rev-vdW-DF2 gives the reaction MoO2Br2* + SiI3* → MoO2Br* + SiBrI3* on Si-terminated hexagonal MoSi2(10-11) (remark: the surface itself rearranges; close to its periodic image, so may depend on the cell's size; further bonds break past the saddle) a Mo-Br distance in the transition state (breaking bond) of 2.56 Å, a Br-Si distance in the transition state (forming bond) of 3.21 Å, a magnitude of the transition state's imaginary frequency (rigid slab) of 19 cm-1, a net Bader charge on the adsorbate in the transition state of -2.27 e and a zero-point correction to the forward barrier of 0.00 eV.